{"formula": "NiLi2As2", "sg": "Cmcm", "xc": "PET-OMat-S (machine-learned potential)", "formation energy [eV per atom]": -0.46}
{"formula": "Hf2Li2O5", "sg": "P4/mmm", "xc": "MACE-MPA-0 (machine-learned potential)", "formation energy [eV per atom]": -2.91}
{"formula": "TaSiGe2", "sg": "P-4m2", "xc": "GGA-PBEsol", "formation energy [eV per atom]": 0.70}
{"formula": "Sn3Se2Te", "sg": "P-3m1", "xc": "GGA-PBEsol", "formation energy [eV per atom]": -0.39}
{"formula": "CdHg2S3", "sg": "C222", "xc": "DFT-LDA", "formation energy [eV per atom]": -0.39}
{"formula": "Mo2W2ScHf", "sg": "Imm2", "xc": "PET-MAD-S 1.6 (machine-learned potential)", "formation energy [eV per atom]": -0.09}
{"formula": "IrSi", "sg": "P213", "xc": "GGA-PBEsol", "formation energy [eV per atom]": -0.66, "expt.": "IrSi (Pnma): formation enthalpy -134 kJ/mol (298 K)"}
{"formula": "Pb8S3Se5", "sg": "Pmmm", "xc": "r²SCAN", "formation energy [eV per atom]": -0.67}